Simulation summary

r²SCAN run on amorphous InZnO_x (In/Zn = 1/3), Zn atom (neighbours O at 1.90, 1.98 and 1.98 Å; H at 1.67 Å; nearest metal Zn at 2.82 Å; 1.67 Å from the defect) at an O vacancy holding one H (charge +1; as H on metal; the missing O was bonded to 1 In and 3 Zn; nearest metals Zn at 1.8 Å, In at 2.1 Å, Zn at 2.5 Å, Zn at 2.6 Å and Zn at 2.9 Å) (remark: not checked against measurements; a learned potential made the glass; without the cell's charged background, about 0.2 eV higher per unit of positive charge; with the core hole its sign may differ) finished: initial-state Zn 1s binding-energy shift (relative to its element's mean in the defect-free film) = 0.45 eV, initial-state Zn 1s binding-energy shift (relative to the same atom without the defect) = 0.73 eV
r2SCAN+rVV10 run on fully OH-covered Si-face 4H-SiC(0001) surface (one OH on each surface Si), band of the O-H stretch of hydrogen-bonded OH bonded to Si (the 2nd highest in wavenumber of 3 such; one mode per cell) at the reacting site after the step O-H* + Hf(NMe2)4 → O-Hf(NMe2)3* + HNMe2, 1.0 nm² surface cell (remark: an idealized termination; the product may have lower forms) finished: mean length of the stretching bonds = 0.977 Å, Cartesian force constant between the bond's two atoms (along the bond) = 41.7 eV/Å², hydrogen-bond length from H to N = 2.15 Å
rev-vdW-DF2 run on Si2H6 on CoSi(100) (Co/Si termination) precovered by N,N′-dimethylacetamidinate at 3.2 per nm², 1.56 nm² cell, Me-amd: N,N'-dimethylacetamidinate (remark: it may split as it lands; the layer has a lower arrangement that the search missed) finished: shortest bond from adsorbate Si to surface Co = 2.26 Å, shortest bond from adsorbate Si to surface Si = 2.49 Å, shortest bond from adsorbate H to surface Co = 1.51 Å, longest Si-H bond length within the adsorbate = 1.78 Å, Si-Si bond length within the adsorbate = 2.56 Å
rev-vdW-DF2 run on single Cu adatom on monolayer h-BN under 1.5% of biaxial tension (remark: the same calculation in r2SCAN+rVV10 missed its lab check on barriers) finished: hopping diffusion barrier in the easiest direction = 0.093 eV
HISS run on 2H-AlN, (V(N)–Ga(Al)) defect complex, net spin moment: 0 μB for charge +3, 1 μB for charge +2 (remark: such barriers missed their lab check, and real ones can be far lower) finished: classical capture barrier from the configuration-coordinate curves (hole capture at charge +2) = 0.01 eV, Marcus capture barrier (hole capture at charge +2) = 0.00 eV
harmonic transition-state theory on RPBE//rev-vdW-DF2 run on reaction Rh(cyclo[CH2CH2CHCHCH2CHCHCH])(acac)* → Rh(acac)* + cyclo[CH2CH2CHCHCH2CHCHCH]* on Rh(100), acac: acetylacetonate (remark: only an estimate, as no saddle converged) finished: log10 of the forward rate constant in s⁻¹ (200 °C) = 0.8, log10 of the forward rate constant in s⁻¹ (300 °C) = 3.1, log10 of the forward rate constant in s⁻¹ (400 °C) = 4.7, log10 of the backward rate constant in s⁻¹ (300 °C, per site at unit coverages) = -0.3
optB86b-vdW on r2SCAN geometries run on TiC in Fm-3m, Ir migration by the vacancy mechanism, on Ti's site, paired with a vacancy of Ti (remark: not checked against measurements; activation energies built on it missed their lab check) finished: migration barrier (in all three dimensions) = 6.57 eV, top of the highest hop in which the guest moves (above the lowest guest-vacancy pair) = 6.57 eV
LAK with a full core hole on r2SCAN geometries run on non-crystalline In–Ga–Zn oxide with [In]:[Ga]:[Zn] = 3:2:1, O atom (neighbours Ga at 1.87 Å (which has 4 O), In at 2.08 Å (5 O), Zn at 2.08 Å (5 O), In at 2.20 Å (6 O)), quenched structure 8, no defects, broadening of 1 eV, energy axis shifted so the ZnO peak matches experiment (remark: not checked against measurements; a learned potential made the glass) finished: peak cross-section of the O K-edge absorption (1st of 2 peaks) = 1.16 Mb, peak cross-section of the O K-edge absorption (2nd of 2 peaks) = 0.45 Mb
r²SCAN run on cubic rocksalt (B1) Al0.67Sc0.33N with magnesium and hafnium substituting 4.17% and 4.17% of the cations, respectively, fully relaxed Al28Sc16Hf2Mg2N48 supercell, one special quasi-random structure (remark: not checked against measurements) finished: lattice constant a = 4.255 Å
DD-PBE0 on HSE06 geometries run on monoclinic ZrO2 in P21/c, Cl on O's site next to Nb on Zr's site, charge -1, spin 1/2, on the O site with 3 Zr at a mean 2.09 Å, about C1 symmetry, nucleus: Nb with 6 O at 2.12 to 2.34 Å and 1 Cl at 2.39 Å, part of the defect and with the most spin (remark: not checked against measurements) finished: quadrupole coupling eQVzz/h of ⁹³Nb = 38.9 MHz
r²SCAN run on amorphous In-Ga-Zn oxide (In:Ga:Zn = 5:1:6), H atom (neighbours Zn at 1.71 Å (which has 3 O), In at 1.83 Å (4 O); nearest O at 2.51 and 2.52 Å) at an O vacancy holding one H (charge -1; as H on metal; the missing O was bonded to 2 In and 2 Zn; nearest metals Zn at 1.8 Å, In at 1.9 Å, In at 1.9 Å, Zn at 2.5 Å and Zn at 3.1 Å) (remark: such values missed their lab check, which had only other elements; a learned potential made the glass; the structure isn't a minimum in HSE06; metals trap two of the electrons, and in HSE06 such forms are almost never as stable as charge +1) finished: quadrupole coupling C_Q of ²H = 0.047 MHz, field-gradient asymmetry η = 0.74
r2SCAN+rVV10 run on a 5-atom Co cluster on α-cristobalite SiO2(101) with 4.9 Cl per nm², unreacted with the surface (remark: this method missed its lab check; rests on an intact structure that is metastable against reacting with the surface; the flat form may be barely stable, or a saddle; the heaped form may be barely stable, or a saddle) finished: energy of the heaped or upright form less the flat-lying form = -0.85 eV